First-principles data

Task: estimate the DFT (r2SCAN) result for the (21-30) facet of NaPO3NH3 (#173).
Answer: surface energy per unit area 0.68 J m⁻²

Task: estimate the DFT (r2SCAN) result for the (100) surface of AuGaTe (P21/c).
Answer: surface energy per unit area 0.42 J m⁻²

Task: estimate the r2SCAN+rVV10 result for the (110) facet of Tl2CdSnTe4 (#121) (remark: may be polar).
Answer: surface energy per unit area 0.55 J m⁻²

Q: What does DFT-PBEsol give for the (10-11) facet of Cr2GaC MAX phase?
A: The surface energy per unit area is 2.23 J m⁻².